HSE06 on r²SCAN+rVV10 geometries gives anion-doped polar o-Hf0.5Zr0.5O2 with 3.12% of the anion sites occupied by C and 3.12% of the O sites vacant as charge compensation (stress-free, one quasi-random Hf16Zr16C2O60 cell, uniform polarization reversal through the tetragonal structure) (remark: not checked against measurements; the reversed state isn't stable) an activation energy to reach the tetragonal phase of 25.8 meV per formula unit.
r²SCAN+rVV10 gives Ga/V co-substituted Pca2₁ Hf0.5Zr0.5O2 (Ga on 9.38% of cation sites, V on 9.38% of cation sites) (stress-free, one quasi-random Hf13Zr13Ga3V3O64 cell, uniform polarization reversal through the tetragonal structure) (remark: not checked against measurements; the tetragonal structure is distorted; the reversed state isn't stable) an activation energy to reach the tetragonal phase of 6.3 meV per formula unit.